Computed values

| compound | space group | system | method | result | experiment |
|---|---|---|---|---|---|
| rhombohedral BeK$_{2}$Rb$_{2}$AsP | R3m | -2% uniaxial strain along [11-20] | r2SCAN | lattice constant c 26.58 angstrom; mass density 2.460 g/cm³; average nearest-neighbor distance 2.824 angstrom; shortest P–neighbor distance in the first coordination shell 1.979 angstrom; longest P bond length in the first coordination shell 1.979 angstrom; average transverse strain 0.497 % | - |
| kotulskite (PdTe) | P63/mmc | +1.2% biaxial strain in the (10-10) plane | r2SCAN | lattice constant c 5.805 angstrom; mass density 8.867 g/cm³; average nearest-neighbor distance 2.790 angstrom; shortest Te–neighbor distance in the first coordination shell 2.790 angstrom; longest Te bond length in the first coordination shell 2.826 angstrom; relative change in the (10$\bar{1}$0) interplanar spacing -1.570 % | unstrained PdTe (NiAs type, P63/mmc): a = 4.152, c = 5.672 Å (298 K); unstrained PdTe (kotulskite, nickeline type, P63/mmc): density 9.18 g/cm³ |